[PBE+D3(BJ)] WMoSe3Te (P3m1), neutral Mo vacancy (next to 6 Se), 36-atom cell: average outward breathing displacement of the defect's nearest neighbours = 0.001 Å, largest atomic shift in the host crystal = 0.048 Å
[mBJ] HfWO₄ (P2₁, monoclinic), neutral V_O (site 4 of 4), 24-atom simulation cell: calculated largest eigenvalue gap in the neighborhood of the Fermi level = 0.749 eV, calculated HOMO-LUMO energy gap ΔE_HL = 0.000 eV
[DFT (LDA)] Ga₂AlP₃ (P3m1, trigonal), (112̄0) surface, film thickness 7.8 Å: VBM depth below vacuum = 5.70 eV
[DFT-PBEsol] Ta₅Ge₃ (I4/mcm, tetragonal), As_Ge (10-fold site), 8.33% As substitution: density of states within about 0.4 eV of the Fermi energy = 0.405 states/eV per atom
[HSE06@PBE] thenardite (sodium sulfate), (001) surface, film thickness 9.4 Å: VBM depth below vacuum = 8.33 eV
[HSE03] InGa₃Te₄ (P3m1, trigonal), Cl_Te (site 4 of 4), biaxial ε_∥ = +2% on (0001), 6.25% Cl (remark: doubtful): cell spin magnetic moment = 0.031 μB, max. atomic spin moment m_s = 0.003 μB
[HSE06@PBE] In₂PAs (I4̄2d, tetragonal), (110) surface, film thickness 6.3 Å: E_vac − E_CBM = 4.37 eV
[optB86b-vdW] TiSnS4 (C2/m), sheet, 2 layers: work function φ = 6.47 eV